Calculated properties

ZrO2/SiO2 on Si(001), O atom (bonded to 1 Si at 1.61 Å and 1 Zr at 2.05 Å with an angle of 95°; 2.1 Å from the defect's centre; 2.4 Å into the amorphous SiO2 from the SiO2/ZrO2 interface nearest the channel's upper face) at interstitial H (charge -1; 2.8 Å into the amorphous SiO2 from the Si/SiO2 interface at the channel's upper face) in a stack | hybrid DFT (HSE06) (remark: one small model of the interface; atoms move off their sites) | ground-state intrinsic atomic orbital charge q_IAO of O: -0.89 e
Ge(001) with an overlayer of HfO2, O atom (bonded to 3 Hf at 2.06 to 2.19 Å; 3.7 Å from the defect's centre; 1.9 Å into the amorphous HfO2 from the interface) at a Ge dangling bond (backed by three Ge) (charge 0; spin moment 1 μB; 0.4 Å into the Ge from the interface) in a stack | hybrid DFT (HSE06) (remark: one small model of the interface; includes a wider rearrangement of the stack) | ground-state intrinsic atomic orbital charge q_IAO of O: -0.81 e
amorphous SiO2 film on a β-Ga2O3(001) substrate, O atom (bonded to 3 Ga at 1.84 to 1.92 Å; 1.3 Å into the β-Ga2O3 from the interface) in a stack | hybrid DFT (HSE06) (remark: one small model of the interface) | ground-state intrinsic atomic orbital charge q_IAO of O: -0.75 e
HfO2/SiO2 on Si(001), O atom (bonded to 1 Si at 1.61 Å and 2 Hf at 2.15 to 2.32 Å; 3.3 Å from the defect's centre; 0.4 Å into the amorphous HfO2 from the SiO2/HfO2 interface nearest the channel's lower face) at Si on Hf's site (charge 0; 1.9 Å into the amorphous HfO2 from the SiO2/HfO2 interface nearest the channel's lower face) in a stack | hybrid DFT (HSE06) (remark: one small model of the interface; includes a wider rearrangement of the stack) | ground-state intrinsic atomic orbital charge q_IAO of O: -0.88 e
amorphous Al2O3/amorphous InGaZn4O7 heterostructure, O atom (bonded to 1 Ga at 1.84 Å, 2 Zn at 1.95 to 2.05 Å and 1 In at 2.21 Å; 3.0 Å from the defect's centre; 4.1 Å into the amorphous InGaZn4O7 from the interface) at C on O's site with added H (charge 0; spin moment 1 μB; 1.4 Å into the amorphous InGaZn4O7 from the interface) in a stack | hybrid DFT (HSE06) (remark: one small model of the interface; includes a wider rearrangement of the stack; atoms move off their sites) | ground-state intrinsic atomic orbital charge q_IAO of O: -1.05 e
SiO2 on the polar faces of GaN, O atom (bonded to 1 Si at 1.59 Å and 1 Ga at 1.80 Å with an angle of 126°; 4.1 Å from the defect's centre; 0.9 Å into the amorphous SiO2 from the interface at the Ga face (0001) of GaN) at an N vacancy with added O (charge 0; spin moment 1 μB; 1.4 Å into the GaN from the interface at the Ga face (0001) of GaN) in a stack | hybrid DFT (HSE06) (remark: one small model of the interface) | ground-state intrinsic atomic orbital charge q_IAO of O: -0.86 e
amorphous HfO2/amorphous Al2O3 heterostructure, O atom (bonded to 2 Al at 1.75 to 1.76 Å and 1 Hf at 2.11 Å; 2.4 Å from the defect's centre; 0.9 Å into the amorphous Al2O3 from the interface) at interstitial H (charge -1; 0.2 Å into the amorphous HfO2 from the interface) in a stack | hybrid DFT (HSE06) (remark: one small model of the interface; includes a wider rearrangement of the stack) | ground-state intrinsic atomic orbital charge q_IAO of O: -0.85 e
SiO2 on Si0.75Ge0.25(110) strained to Si, O atom (bonded to 2 Si at 1.61 to 1.65 Å with an angle of 138°; 3.3 Å from the defect's centre; 0.4 Å into the amorphous SiO2 from the interface) at a Si dangling bond (backed by three Si, a centre of the Pb family) (charge 0; spin moment 1 μB; 1.0 Å into the Si0.75Ge0.25 from the interface) in a stack | hybrid DFT (HSE06) (remark: one small model of the interface) | ground-state intrinsic atomic orbital charge q_IAO of O: -0.89 e